Calculated properties

According to r2SCAN molecular dynamics, one impact of a neutral 5 eV Cl atom on rearranged form of bare β-Si3N4(0001) (incident along the normal, on a line that passes 1.78 Å from N 0.8 Å below the top and 0.46 Å from Si 1.9 Å below the top, slab at 0 K) (remark: one trajectory, not a mean) has a max. Cl depth relative to the highest host atom (positive below, negative above) of 0.20 Å, a distance of closest approach between the projectile and any N atom of 2.08 Å and a distance of closest approach between the projectile and any Si atom of 1.84 Å.